Calculated properties

According to PBEsol, Cs2TeCl4I2 in I4/mmm (at 1.5 GPa) has a softest optical mode frequency at q = 0 (negative if unstable) of 24.11 cm-1, a mean electronic dielectric constant ε_∞ of 5.306, an orientationally averaged refractive index in the long-wavelength limit of 2.304 and a n_e − n_o of 0.538.
According to PET-OMat-S (machine-learned potential), Ga4HgSb4S in #160 has a softest optical mode frequency at q = 0 (negative if unstable) of 21.12 cm-1.
At the PBEsol level, K2Ag2ThS4 in C2/m (+1.6% uniaxial strain along [100], other dimensions held) shows a softest optical mode frequency at q = 0 (negative if unstable) of 60.74 cm-1.
At the r2SCAN level, CuLaBaSe3 in #63 (with the lattice vectors of BaYCuSe3) shows a softest optical mode frequency at q = 0 (negative if unstable) of 44.13 cm-1.
At the r2SCAN level, Hg2Zn2Se3Te in Pm shows a softest optical mode frequency at q = 0 (negative if unstable) of 14.66 cm-1.
According to PBEsol, Pd4Mo in #166 ((0001) in-plane biaxial strain of -0.75%) has a softest optical mode frequency at q = 0 (negative if unstable) of 57.11 cm-1.
According to rev-vdW-DF2, h-BN (sheared by +4.5% between the [0001] and [1-100] axes) (remark: doubtful: the differences between the cells may be largely numerical noise or rounding) has a softest optical mode frequency at q = 0 (negative if unstable) of 82.38 cm-1.
At the SevenNet-l3i5 (machine-learned potential) level, Fe2CoGa in F-43m shows a softest optical mode frequency at q = 0 (negative if unstable) of 147.2 cm-1.